TaPt<sub>4</sub> intermetallic (I4/m, #87), (121) face
functional: RPBE
adsorption energy of H by RPBE: -0.36 eV
adsorption energy of S by RPBE: -1.758 eV
adsorption energy of H less that of S by RPBE: 1.39 eV

antiperovskite Ti<sub>3</sub>TlC, (100) face
functional: RPBE
adsorption energy of H by RPBE: -0.67 eV
adsorption energy of OH by RPBE: -1.816 eV
adsorption energy of H less that of OH by RPBE: 1.14 eV